| compound | symmetry | system | functional | remark | result |
|---|---|---|---|---|---|
| HCOOH* → HCO* + OH* on the Ru(10-15) surface with 1.8 (EtCp) nm⁻² preadsorbed | - | slab area 1.69 × 10⁻¹⁴ cm² per cell | r2SCAN+rVV10//rev-vdW-DF2 | not checked against measurements; an adsorbed state may be short-lived | ΔE of reaction with adsorbates at infinite separation -0.85 eV |
| IrO2 | P4_2/mnm | Mo impurity, Δμ_i ≤ 0 and vacancy E_f ≥ 0 as the only bounds on the rich limits, no limits from other compounds | PBEsol on r2SCAN geometries | the same calculation in r2SCAN missed its lab check; this route is in doubt | Q (V_Ir mechanism, equilibrium, Ir-rich, from the most stable site) 6.79 eV; activation energy for Ir-vacancy-mediated diffusion at equilibrium under O-rich conditions, referenced to the most stable site 4.14 eV |
| oxidation of the Ge-H bond of GeH2(GeH3)-H (Ge cluster model) by H2O2(aq) with NH3(aq) | - | 1 mol dm⁻³ preassociated etchant, 3 further water molecules treated explicitly, oxidation in one elementary step | ωB97M-V/SMD//B3LYP-D4 | this method missed its lab check; probably too high, as this functional overestimates saddles with a long O-O bond | electronic energy of the transition state relative to the separated reactants (Ge-O forms, H-O forms, Ge-H breaks, O-O breaks and H transfer) 112.3 kJ/mol |
| alpha-Al2O3 | R-3c | Tc on Al's site, net spin 1 μB at charge +3 and 2 μB at charge +2 | HSE06 + one-dimensional multiphonon theory | the repulsion is overstated; depends on where the coupling is taken; such values missed their lab check badly, and real capture can be far faster | σ_p (direct multiphonon, 300 K, q = +2) 6.9e-24 cm²; σ_p (direct multiphonon, 450 K, q = +2) 6.5e-23 cm²; C_p (300 K, direct multiphonon capture, defect charge q = +2 before capture) 5.5e-17 cm³/s; E_a of the hole-capture cross-section σ_p(T) around 300 K (initial charge state q = +2) 0.15 eV |